First-principles data

Mg14MnCrO16 in Pmmm by r2SCAN+U (remark: without LO-TO splitting) → top optical phonon 634 cm-1
Ca3Ti2O7 in Imm2 by r2SCAN (remark: without LO-TO splitting) → top optical phonon 746 cm-1
CaZrO3 in I4/mcm by r2SCAN (remark: has imaginary modes; without LO-TO splitting) → top optical phonon 830 cm-1
low-temperature V3O5 by r2SCAN+U (remark: without LO-TO splitting) → top optical phonon 745 cm-1